Q: What does PBE0-D4//rev-vdW-DF2 give for solid Tm(C2H12B2N)3(thf) (C2H12B2N has SMILES [BH3-][N+]([BH3-])(C)C) (molecular crystal in the P21/c structure, primitive cell of 4 formula units) (remark: the same calculation in rev-vdW-DF2 missed its lab check on differences between like compounds)?
A: The Δ_subH at 298 K is 124.5 kJ/mol.

Q: What does r2SCAN-D4//rev-vdW-DF2 give for the sublimation Ga2(C7H17N2O)2(Me)4(s) → Ga2(C7H17N2O)2(Me)4(g) (C7H17N2O has SMILES CN(C)CC([O-])CN(C)C) (P-1 molecular solid, Z(prim) = 1, packing assumed isostructural with the In analogue (hypothetical), ordered approximant of a disordered structure) (remark: the same calculation in rev-vdW-DF2 missed its lab check on differences between like compounds)?
A: The Δ_subH at 298 K is 126.1 kJ/mol.

Q: What does r2SCAN+rVV10//rev-vdW-DF2 give for solid C9H27B3N6 (SMILES CN(C)B1N(C)B(N(C)C)N(C)B(N(C)C)N1C) (molecular crystal in the P-1 structure, primitive cell of 2 formula units) (remark: the same calculation in rev-vdW-DF2 missed its lab check on differences between like compounds)?
A: The Δ_subH at 298 K is 120.2 kJ/mol.

Q: What does r2SCAN-D4//rev-vdW-DF2 give for solid Cu(C5H2F7N2)2 (C5H2F7N2 has SMILES N=C(C(F)=C([NH-])C(F)(F)F)C(F)(F)F) (molecular crystal in the P-1 structure, primitive cell of 4 formula units) (remark: the same calculation in rev-vdW-DF2 missed its lab check on differences between like compounds)?
A: The Δ_subH at 298 K is 119.8 kJ/mol.

Q: What does rev-vdW-DF2 give for solid Mn(C5H4tBu)2 (molecular crystal in the P21/c structure, primitive cell of 2 formula units) (remark: this method missed its lab check on differences between like compounds; this functional's sublimation energies depend on the pseudopotentials)?
A: The Δ_subH at 298 K is 105.4 kJ/mol.

Task: estimate the r2SCAN+rVV10//rev-vdW-DF2 result for solid Zn(C8H14NO)2 (C8H14NO has SMILES CCCN=C(C)C=C(C)[O-]) (molecular lattice, space group C2, primitive-cell Z = 2) (remark: the same calculation in rev-vdW-DF2 missed its lab check on differences between like compounds).
Answer: Δ_subH at 298 K 145.5 kJ/mol

Q: What does PBE0-D4//rev-vdW-DF2 give for the sublimation 1/2 Ag2(thd)2(PEt3)2(s) → AgC17H34O2P(g) (molecular crystal, space group P-1, 2 formula units per primitive cell) (remark: the same calculation in rev-vdW-DF2 missed its lab check on differences between like compounds)?
A: The Δ_subH at 298 K is 130.6 kJ/mol.

Task: estimate the rev-vdW-DF2 result for the sublimation 1/3 Sn3(Me)6S3(s) → SnC2H6S(g) (molecular crystal in the P21/c structure, primitive cell of 8 formula units) (remark: this method missed its lab check on differences between like compounds; this functional's sublimation energies depend on the pseudopotentials).
Answer: Δ_subH at 298 K 199.4 kJ/mol